Simulation summary

B1 BaS, substitutional nitrogen impurity at the sulfur site, 12.5% N-doped by PBE -> net spin moment of the cell 1 μB
SnSi9 (space group Cm), neutral Si vacancy (site 6 of 9), 30-atom cell by HSEsol (remark: doubtful: the moment doesn't fit the electron count, so bands are partly filled on this k-mesh) -> calculated gap between filled and empty levels 0.000 eV, net spin moment of the cell 1 μB, largest spin moment on one atom 0.114 μB
delafossite AgAlO2 (space group R-3m, rhombohedral), (11-20) surface, film 8.7 angstroms in thickness by PBEsol -> calculated smallest direct gap 1.363 eV
tungsten molybdenum telluride (WMoTe4) (space group Pmma, orthorhombic), two-dimensional (2D) nanosheet, 2 layers thick by HSE06@PBE -> calculated smallest direct gap 1.481 eV